Formula; Case; Functional; Remark; Adsorption energy E_ads (negative = bound) [eV]
MoO2F2 adsorbed on Mo(110) precovered with 3.6 C2H5 per nm²; 1.12 nm² cell; rev-vdW-DF2; this method missed its lab check on clean surfaces; -3.91